Simulation summary

Cu₄MgTi in #216; GGA-PBEsol; direction-averaged ω_p 2.572 eV; ρ_0λ averaged over transport directions 21.66 10⁻¹⁶ Ω m²; Poisson's ratio (Hill) 0.293; isotropic aggregate V_P 5.663 km s⁻¹; shear sound speed (polycrystalline) 3.066 km s⁻¹; elastic Debye temperature θ_D 429.3 K